Computed values

Ga3Al3P4As2 (Cm), neutral Ga vacancy (site 3 of 3), 36-atom cell by r2SCAN -> mean outward shift of the defect site's first shell of neighbours -0.081 Å, largest shift of a host atom 0.178 Å
La₆Al₇ (R-3m), (10-11) facet, slab thickness = 9.9 Å by HSE06 -> work function 2.8 eV
BaMg₂AuAg (I4mm), (100) facet, slab thickness = 6.7 Å by PET-OMAD-S (machine-learned potential) -> surface energy 0.7 J/m²
V₂MoCr (Fm-3m) by MACE-MPA-0 (machine-learned potential) (remark: without LO-TO splitting) -> highest zone-center phonon frequency 264 cm⁻¹